Calculated properties

GGA-PBEsol gives the (001) surface plane of MoN3Y (C2/c) (11.5 Å slab) a surface energy γ of 1.5 J m⁻².
GGA-PBEsol predicts that the (001) surface plane of B19 PtV (Pmma) (14.2 Å slab) has a surface energy γ of 2.3 J m⁻².
HSE06 predicts that the (11-20) surface of BaCuSi (P-6m2) (10.3 Å film) (remark: doubtful: it includes the strain energy of another functional's geometry) has a surface energy γ of 0.7 J m⁻².
GGA-PBEsol gives the (110) surface plane of InNiRuZr (F-43m) (4.5 Å slab) a surface energy γ of 1.6 J m⁻².
GGA-PBEsol gives the (101) surface of La4PdZn (P4/mcc) (7.0 Å film) a surface energy γ of 0.9 J m⁻².
PET-OMat-S (machine-learned potential) predicts that the (101) surface plane of CrPt5 (P4/mmm) (10.6 Å slab) has a surface energy γ of 2.0 J m⁻².
r²SCAN+rVV10 gives the (11-20) surface of HgZn4STe4 (R3m) (6.4 Å film) a surface energy γ of 0.4 J m⁻².
HSE06 predicts that the (11-20) surface plane of IPSrZr (R3m) (4.0 Å slab) (remark: doubtful: it includes the strain energy of another functional's geometry) has a surface energy γ of 0.6 J m⁻².
HSE06 gives the (100) surface plane of MgNiSi (P4/nmm) (7.7 Å slab) (remark: doubtful: it includes the strain energy of another functional's geometry) a surface energy γ of 1.2 J m⁻².
GGA-PBEsol predicts that the (11-20) surface plane of BaSnZn (P63/mmc) (7.0 Å slab) has a surface energy γ of 0.8 J m⁻².
GGA-PBEsol gives the (0001) surface plane of Co2Ni2Ru3 (R-3m) (14.3 Å slab) a surface energy γ of 2.4 J m⁻².
HSE06 predicts that the (0001) surface plane of PdRh2 (P-3m1) (13.2 Å slab) (remark: doubtful: it includes the strain energy of another functional's geometry) has a surface energy γ of 2.5 J m⁻².
GGA-PBEsol predicts that the (110) surface plane of AlCo2Ti3 (P4/mmm) (4.0 Å slab) has a surface energy γ of 1.9 J m⁻².
HSE06 predicts that the (100) surface plane of BiGa2In6 (C2/m) (9.6 Å slab) (remark: doubtful: it includes the strain energy of another functional's geometry) has a surface energy γ of 0.4 J m⁻².
PET-MAD-S 1.6 (machine-learned potential) gives the (110) surface plane of AgInZr2 (P4/mmm) (6.6 Å slab) a surface energy γ of 1.5 J m⁻².
PET-MAD-S 1.6 (machine-learned potential) gives the (001) surface of CaInF6 (Fm-3m) (4.3 Å film) a surface energy γ of 0.4 J m⁻².